- Al-terminated θ-CuAl2(001)/TiN(001) coincidence interface with Sn on the Al site, one solute atom per 0.72 nm², matched at 1:4 surface cells, rotated by 0°, TiN strained by 0.3% and 0.3%: r²SCAN (remark: not checked against measurements; an idealized interface, with no sites tried inside the TiN) free-surface segregation energy from a substitutional site in bulk CuAl2 (negative if bound) (solute on the TiN fracture surface) 0.57 eV